First-principles data

Chemical (antisite) disorder in Al3Lu intermetallic (Pm-3m) (long-range order parameter S = 0.00, with 1 fully ordered and 0 fully disordered) was studied in PBEsol (remark: the lattice partly rebuilt itself on relaxing; a cell changed shape, which a film might not allow), where its DOS at E_F equals 0.48 states/(eV atom) and its per-atom energy increase over the pristine crystal equals 0.221 eV atom⁻¹. A free-standing 3.1 nm thick (100) film of Au (Fm-3m) (15 atomic layers) was studied in PBEsol on rescaled r²SCAN geometries, where its DOS at E_F equals 0.277 states/(eV atom). An isolated 2.95 nm thick (110) slab of RuAl intermetallic (Pm-3m) (14 atomic layers thick, top surface covered by an ordered nitrogen overlayer at 7.9 atoms nm⁻²) was studied in PBEsol on rescaled r²SCAN geometries (remark: functionals differ widely on its moments), where its DOS at E_F per conductor atom equals 0.822 states/(eV atom). A free-standing 1.14 nm thick (001) film of TaP (I41md) (8 atomic layers, unlike faces with the top one Ta-terminated) was studied in RPBE on rescaled r²SCAN geometries (remark: functionals differ widely on its moments), where its DOS at E_F equals 0.521 states/(eV atom). Within r²SCAN on PBEsol geometries, Rh80C20 (amorphous) (from a melt-quench simulation) (remark: some light atoms bonded to each other; not fully relaxed; a learned potential made the glass) is found to have a density of states at the Fermi energy N(E_F) of 1.2 states/(eV atom). Vacancies created by randomly removing Zr atoms in zirconium silicide ZrSi2 (Cmcm) (2.9 defects per 100 lattice sites, i.e. 9% of the Zr sublattice) was studied in r²SCAN on PBEsol geometries, where its DOS at E_F equals 0.21 states/(eV atom). Within r²SCAN on PBEsol geometries, C randomly substituted for N in tantalum nitride Ta2N (P-3m1) (3.0 defects per 100 lattice sites, i.e. 9% of the N sublattice) is found to have a DOS at E_F of 0.37 states/(eV atom). An isolated 0.75 nm thick (110) slab of cobalt silicide CoSi2 (Fm-3m) (4 atomic layers thick, top surface covered by an ordered chlorine overlayer at 5 atoms nm⁻²) was studied in PBEsol on rescaled r²SCAN geometries, where its DOS at E_F per conductor atom equals 0.583 states/(eV atom). An isolated 1.48 nm thick (100) slab of titanium nitride TiN (Fm-3m) (7 ML thick) was studied in PBEsol on rescaled r²SCAN geometries, where its DOS at E_F equals 0.432 states/(eV atom). Vacancies created by randomly removing Lu atoms in lutetium silicide LuSi (Cmcm) (6.2 defects per 100 lattice sites, i.e. 12% of the Lu sublattice) was studied in LDA on PBEsol geometries, where its DOS at E_F equals 0.49 states/(eV atom). Zr randomly substituted for Al in Al3Zr intermetallic (I4/mmm) (D0_23 structure, 2.9 defects per 100 lattice sites, i.e. 4% of the Al sublattice) was studied in LDA on PBEsol geometries, where its DOS at E_F equals 0.34 states/(eV atom). Within r2SCAN, a free-standing 0.73 nm thick (111) film of W (Im-3m) (8 atomic layers) (remark: magnetic here, unlike the bulk, perhaps spuriously; functionals differ widely on its moments) is found to have a DOS at E_F of 0.629 states/(eV atom). Within PBEsol, vacancies created by randomly removing C atoms in titanium carbide TiC (Fm-3m) (5.8 defects per 100 lattice sites, i.e. 12% of the C sublattice) is found to have a DOS at E_F of 0.25 states/(eV atom). Within RPBE on rescaled r²SCAN geometries, a free-standing 0.43 nm thick (100) film of NiAl (Pm-3m) (3 atomic layers, both faces Al-terminated) is found to have a DOS at E_F of 0.608 states/(eV atom). Within PBEsol, Ni randomly substituted for Si in nickel silicide Ni2Si (Pnma) (6.2 defects per 100 lattice sites, i.e. 19% of the Si sublattice) is found to have a DOS at E_F of 0.61 states/(eV atom). An isolated 0.74 nm thick (11-20) slab of Co (P6_3/mmc) (6 ML thick) was studied in PBEsol, where its DOS at E_F equals 0.912 states/(eV atom). Within r²SCAN on PBEsol geometries, vacancies created by randomly removing Y atoms in yttrium silicide YSi (Cmcm) (6.2 defects per 100 lattice sites, i.e. 12% of the Y sublattice) is found to have a DOS at E_F of 0.48 states/(eV atom). Chemical (antisite) disorder in Pd2Al3 intermetallic (P-3m1) (long-range order parameter S = 0.00, with 1 fully ordered and 0 fully disordered) was studied in r²SCAN on PBEsol geometries (remark: the lattice partly rebuilt itself on relaxing; a cell changed shape, which a film might not allow; not fully relaxed), where its DOS at E_F equals 0.27 states/(eV atom) and its per-atom energy increase over the pristine crystal equals 0.246 eV atom⁻¹. Cu50Si50 (amorphous) (from a melt-quench simulation) was studied in PBEsol (remark: a learned potential made the glass), where its density of states at the Fermi energy N(E_F) equals 0.28 states/(eV atom). Ru35Si65 (amorphous) (from a melt-quench simulation) was studied in PBEsol (remark: a learned potential made the glass), where its density of states at the Fermi energy N(E_F) equals 0.26 states/(eV atom). Randomly placed Si vacancies in TiSi (Pnma) (3.1 per 100 lattice sites, or 6% of the Si sites) was studied in PBEsol, where its DOS at E_F equals 0.56 states/(eV atom). Randomly placed interstitial O atoms in Ni2Al3 (P-3m1) (12.0 per 100 lattice sites, begun on the site that a DFT search chose) was studied in r²SCAN on PBEsol geometries (remark: the interstitials may not be on their most stable site; many interstitials left their starting site; not fully relaxed), where its DOS at E_F equals 0.24 states/(eV atom). Within PBEsol, vacancies created by randomly removing Sc atoms in Al3Sc intermetallic (Pm-3m) (12.0 defects per 100 lattice sites, i.e. 48% of the Sc sublattice) is found to have a DOS at E_F of 0.39 states/(eV atom). Within r2SCAN, a free-standing [100] nanowire (d = 0.48 nm) of RhAl intermetallic (Pm-3m) (4 atoms per unit cell, composition Al2Rh2) (remark: magnetic here, unlike the bulk, perhaps spuriously) is found to have a DOS at E_F of 0.256 states/(eV atom).